Q: What does binary-encounter-Bethe (BEB) theory on G0W0 levels//ωB97X-D3(BJ) give for gaseous MoSCl (name: chlorosulfidomolybdenum) (remark: not checked against measurements)?
A: The electron-impact ionization rate coefficient (Maxwellian electrons, kT = 2 eV) is 5.4e-16 m³/s, the electron-impact ionization rate coefficient (Maxwellian electrons, kT = 3 eV) is 4e-15 m³/s, the electron-impact ionization rate coefficient (Maxwellian electrons, kT = 5 eV) is 2.3e-14 m³/s and the electron-impact ionization rate coefficient (Maxwellian electrons, kT = 10 eV) is 1.1e-13 m³/s.

Q: What does binary-encounter-Bethe (BEB) theory on Hartree-Fock orbitals with an ωB97M-V threshold give for gaseous MnCp(CO)2(PH3) (name: dicarbonyl(cyclopentadienyl)(phosphine)manganese) (remark: not checked against measurements; its ionization threshold is unsure)?
A: The electron-impact ionization rate coefficient (Maxwellian electrons, kT = 2 eV) is 8.2e-16 m³/s, the electron-impact ionization rate coefficient (Maxwellian electrons, kT = 3 eV) is 5.1e-15 m³/s, the electron-impact ionization rate coefficient (Maxwellian electrons, kT = 5 eV) is 2.9e-14 m³/s and the electron-impact ionization rate coefficient (Maxwellian electrons, kT = 10 eV) is 1.5e-13 m³/s.